## diamond cubic Si (space group Fd-3m), B on Si's site next to interstitial Fe, charge +1, spin 2, about Cs symmetry, nucleus: Si with 4 Si at 2.36 to 2.40 Å and 1 Fe at 2.87 Å, 2.87 Å from the atom with the most spin, mean of 2 alike
DD-PBE0 on HSE06 geometries results
net unpaired spin inside the atomic Voronoi polyhedron: 0.006 electrons